DFT results

silver indium aluminum selenide (Ag2InAlSe4) (space group #82)
functional: Boltzmann equation in r2SCAN
wave-like tunneling fraction of the lattice thermal conductivity at room temperature calculated with r2SCAN: 16.43 %
ratio of maximum to minimum directional lattice thermal conductivity at room temperature from the Boltzmann transport equation with the r2SCAN functional: 1.15
lowest principal lattice thermal conductivity at room temperature from the phonon Boltzmann equation with r2SCAN force constants: 0.59 W/(m·K)
mean fractional phonon linewidth ⟨Γ/ω⟩ at room temperature from r²SCAN: 5.3 %
average lattice thermal conductivity at room temperature from the Boltzmann transport equation with r2SCAN: 0.65 W/(m·K)

β-NaFeO2-type ZnGeN2
functional: Boltzmann equation in r2SCAN
wave-like tunneling fraction of the lattice thermal conductivity at room temperature calculated with r2SCAN: 0.32 %
ratio of maximum to minimum directional lattice thermal conductivity at room temperature from the Boltzmann transport equation with the r2SCAN functional: 1.07
lowest principal lattice thermal conductivity at room temperature from the phonon Boltzmann equation with r2SCAN force constants: 61.88 W/(m·K)
mean fractional phonon linewidth ⟨Γ/ω⟩ at room temperature from r²SCAN: 0.7 %
average lattice thermal conductivity at room temperature from the Boltzmann transport equation with r2SCAN: 63.95 W/(m·K)